Calculated properties

optPBE-vdW run on Ba4PoTe3 (Pm-3m, No. 221) finished: vL (polycrystal) = 3.112 km s⁻¹, vt (polycrystal) = 1.779 km s⁻¹, ΘD (elastic) = 165.6 K
SevenNet-0 (machine-learned potential) run on Gd3OSc (Pm-3m, No. 221) (remark: not the ground state) finished: vL (polycrystal) = 3.524 km s⁻¹, vt (polycrystal) = 1.797 km s⁻¹, ΘD (elastic) = 208.2 K
DFT (PBEsol) run on AlNbO4 (I41md, No. 109) finished: vL (polycrystal) = 8.629 km s⁻¹, vt (polycrystal) = 4.730 km s⁻¹, ΘD (elastic) = 722.0 K
DFT (PBEsol) run on Al2As2Ga3P3 (Imm2, No. 44) finished: vL (polycrystal) = 5.969 km s⁻¹, vt (polycrystal) = 3.419 km s⁻¹, ΘD (elastic) = 408.6 K
DFT (PBEsol) run on MgTaZr (Cmme, No. 67) finished: vL (polycrystal) = 4.037 km s⁻¹, vt (polycrystal) = 2.042 km s⁻¹, ΘD (elastic) = 249.8 K
DFT (PBEsol) run on AsB2Ga2N2Sb (Cm, No. 8) finished: vL (polycrystal) = 6.286 km s⁻¹, vt (polycrystal) = 3.673 km s⁻¹, ΘD (elastic) = 505.8 K
DFT (PBEsol) run on Be8OSe7 (P3m1, No. 156) finished: vL (polycrystal) = 6.126 km s⁻¹, vt (polycrystal) = 3.615 km s⁻¹, ΘD (elastic) = 479.1 K
DFT (PBEsol) run on N3TiVZr (Imm2, No. 44) finished: vL (polycrystal) = 8.637 km s⁻¹, vt (polycrystal) = 4.805 km s⁻¹, ΘD (elastic) = 741.2 K
PET-OMAD-S (machine-learned potential) run on AlMgScY (F-43m, No. 216) finished: vL (polycrystal) = 5.397 km s⁻¹, vt (polycrystal) = 3.132 km s⁻¹, ΘD (elastic) = 367.9 K
r2SCAN meta-GGA run on Al4As4InSb (Imm2, No. 44) finished: vL (polycrystal) = 5.296 km s⁻¹, vt (polycrystal) = 3.006 km s⁻¹, ΘD (elastic) = 339.5 K
r2SCAN meta-GGA run on antiperovskite AlCSc3 (Pm-3m, No. 221) finished: vL (polycrystal) = 8.467 km s⁻¹, vt (polycrystal) = 5.350 km s⁻¹, ΘD (elastic) = 664.5 K
HSE06 hybrid DFT run on ordered Ga0.2Al0.8Sb (Cm, No. 8) finished: vL (polycrystal) = 4.734 km s⁻¹, vt (polycrystal) = 2.729 km s⁻¹, ΘD (elastic) = 292.7 K
PET-OMat-S (machine-learned potential) run on NiY2Zn (Fm-3m, No. 225) finished: vL (polycrystal) = 4.245 km s⁻¹, vt (polycrystal) = 2.103 km s⁻¹, ΘD (elastic) = 255.1 K
DFT (PBEsol) run on C4HfNb3Ta4 (P1, No. 1) finished: vL (polycrystal) = 5.369 km s⁻¹, vt (polycrystal) = 2.637 km s⁻¹, ΘD (elastic) = 366.5 K
PET-OMat-S (machine-learned potential) run on NbPtIn (F-43m) finished: vL (polycrystal) = 4.547 km s⁻¹, vt (polycrystal) = 2.313 km s⁻¹, ΘD (elastic) = 281.1 K
r2SCAN meta-GGA run on C2NbTaW (P2/m, No. 10) finished: vL (polycrystal) = 6.142 km s⁻¹, vt (polycrystal) = 3.318 km s⁻¹, ΘD (elastic) = 476.8 K
PET-MAD-S 1.6 (machine-learned potential) run on AgLiNaP (F-43m, No. 216) finished: vL (polycrystal) = 4.363 km s⁻¹, vt (polycrystal) = 2.162 km s⁻¹, ΘD (elastic) = 284.2 K
r2SCAN meta-GGA run on Al4Co5Mo2Ni (I4/mmm, No. 139) finished: vL (polycrystal) = 7.058 km s⁻¹, vt (polycrystal) = 3.985 km s⁻¹, ΘD (elastic) = 580.1 K
DFT (PBEsol) run on ordered AlP0.6As0.4 (Imm2, No. 44) finished: vL (polycrystal) = 6.867 km s⁻¹, vt (polycrystal) = 3.837 km s⁻¹, ΘD (elastic) = 458.2 K
PET-OMat-S (machine-learned potential) run on Ta3Zn (Pm-3n) finished: vL (polycrystal) = 3.897 km s⁻¹, vt (polycrystal) = 1.841 km s⁻¹, ΘD (elastic) = 238.0 K
DFT (PBEsol) run on Lu2S4Sc (Cm, No. 8) finished: vL (polycrystal) = 4.641 km s⁻¹, vt (polycrystal) = 2.805 km s⁻¹, ΘD (elastic) = 335.2 K
PET-OMAD-S (machine-learned potential) run on TiIrP (F-43m) finished: vL (polycrystal) = 5.243 km s⁻¹, vt (polycrystal) = 2.453 km s⁻¹, ΘD (elastic) = 327.6 K
DFT (PBEsol) run on Co3Ge4Ir (Pm, No. 6) finished: vL (polycrystal) = 5.262 km s⁻¹, vt (polycrystal) = 2.737 km s⁻¹, ΘD (elastic) = 384.9 K
DFT (PBEsol) run on AuBa4CuP4Pd2 (Imm2, No. 44) finished: vL (polycrystal) = 4.231 km s⁻¹, vt (polycrystal) = 2.324 km s⁻¹, ΘD (elastic) = 269.0 K